Formula, Space group, Case, Functional, Remark, Result
bare Pd(111) slab, -, "surface Pd atom (bonded to 9 Pd, and to C of the adsorbate; 0.1 Å above the adsorbate-free surface's top heavy atom; one of 2 alike) beside intact adsorbed aniline, coverage = 0.95/nm2", RPBE ΔSCF on r2SCAN+rVV10 geometries, "its lab check passed, but had no case like this", "Pd 3d5/2 binding energy (referenced to the Fermi level, calibrated to one measured line) 335.43 eV; ΔBE(Pd 3d5/2) vs. the substrate peak 0.34 eV"
bare iridium (111) substrate, -, "band of the skeletal bend at C bonded to three C and Ru (the higher in wavenumber of 2 such; 2 modes per cell) at the reacting site after the step Ru(EtCp)2 → C14H17Ru* + H* (Ru(EtCp)2 dissociates at a C-H bond of an ethyl's CH3), computational cell 1.0 nm² in area", r2SCAN+rVV10, such values missed their lab check in r2SCAN+rVV10; the product may have lower forms, harmonic vibrational frequency (intensity-weighted average) 675 cm⁻¹
OH on S's site in free-standing monolayer WSSe (Janus 2H), -, -, HSE06, -, thermodynamically stable charge state with the Fermi level at mid-gap 1 e; highest accessible stable charge state q 1 e; lowest accessible stable charge state q 0.00 e
cubic Rh, Fm-3m, "interstitial C paired with interstitial N, supercell of 108 sites, pair distance 4.05 Å, 1 shared host neighbour, C with 6 and N with 6 neighbouring Rh", r2SCAN, -, relaxation volume change ΔV_rel on pairing 0.5 Å³; maximum host-atom displacement 0.16 angstrom; Bader charge on C -0.57 e; d_min(C-Rh) 1.94 angstrom; Bader charge on N -0.89 e; d_min(N-Rh) 1.93 angstrom
"polar o-phase ZrO2 (Pca2_1) doped with Mg on 3.12% of cation sites, with 1.56% of the O sites vacant for charge compensation and a further 1.56% vacant uncompensated", -, "stress-free, one SQS (Zr31MgO62), homogeneous switching, polar layers become spacers and spacers become polar", PBEsol, not checked against measurements, ferroelectric switching barrier 40.1 meV per formula unit; energy difference between the reversed and initial states at fixed dopant positions 20.6 meV per formula unit; Ps = ΔP/2 along the c axis 53.9 μC/cm²
ZB GaAs, -, "point defect Au_Ga, charge 0, spin 1, about C3v symmetry, nucleus: As with 3 Ga at 2.42 to 2.43 Å and 1 Au at 2.47 Å, 2.47 Å from the atom with the most spin", HSE06, "the ground state is unsure; sensitive to the k-mesh; rough, as it's sensitive to the k-mesh; the isotropic part lacks core polarization; in a test radical the isotropic part was over 25% off the all-electron value", smallest-magnitude principal value of the ⁷⁵As hyperfine tensor -18.6 MHz; ⁷⁵As principal hyperfine coupling constant of intermediate magnitude -18.6 MHz; arsenic-75 hyperfine tensor eigenvalue with the largest absolute value -34.3 MHz
β-Si3N4, P63/m, "(Ge_Si–Hf_Si) defect complex, charge -2, atom: N with 1 Si at 1.65 Å, 1 Hf at 1.92 Å and 1 Ge at 1.93 Å, 1.8 Å from the defect", r2SCAN, -, ground-state q_Bader(N) -1.88 e; N Bader charge variation ΔQ with respect to the perfect lattice 0.45 e
aqueous cleavage of the Si-O bond of Si(OSi(OH)3)2(OH)-OSi(OH)3 (a cluster model of SiO2) by H3PO4, -, "associative pathway, 3 additional explicit waters, etchant concentration 1 mol/L", ωB97M-V/SMD//B3LYP-D4, this method missed its lab check, Δ‡G at 25 °C (greatest increase from the reactants or any preceding local minimum) 66.4 kJ/mol; log10 of the Eyring rate constant per bond (s⁻¹) at 25 °C and 1 M etchant 1.2; log_10 of the per-bond second-order Eyring rate constant (M⁻¹ s⁻¹) at 25 °C in the dilute limit 1.2
O_i near the a-Al2O3/a-SiO2 interface, -, "2.0 Å inside a-Al2O3 from interface 1, Al coordination number 3 (q = +2) and 4 (q = -2)", r2SCAN, one site in one model; a metastable level in HSE06; the glass itself may hold the carrier; includes a wider rearrangement of the stack; the defect moves or rebonds away from this site; not converged with the cell's size; the same calculation in HSE06 missed its lab check, (+1/0) charge transition level above the VBM of amorphous Al2O3 0.37 eV; (0/-1) charge transition level above the VBM of amorphous Al2O3 0.56 eV
Mo, Im-3m, "N-P pair (interstitial N and P on Mo's site), 108-site supercell, 1.73 Å apart, sharing no host neighbours, N beside 5 Mo", r2SCAN, -, displacement of P from the ideal lattice site 0.51 angstrom
zincblende InP, -, "(O_P–Si_In) defect complex, charge +2, Cs symmetry, local vibrational mode: the 3rd highest of 7 found about its light atoms", PBEsol at r2SCAN's lattice, "the defect has a further local mode, which wasn't calculated", vibrational wavenumber in the harmonic approximation using a cell with 64 sites and a single k point 386 cm⁻¹
hexagonal La2O3(0001) hydroxylated to 10.0 OH groups per nm², -, "band of the bend of OH bonded to three La (the 3rd highest in wavenumber of 4 such; 2 modes per cell) at the reacting site before the step O-H* + HfCl4 → O-HfCl3* + HCl, computational cell 1.2 nm² in area", r2SCAN+rVV10, such values missed their lab check in r2SCAN+rVV10; one of several forms of this termination, harmonic vibrational frequency (intensity-weighted average) 560 cm⁻¹; ν̃_harm with H replaced by ²H 434 cm⁻¹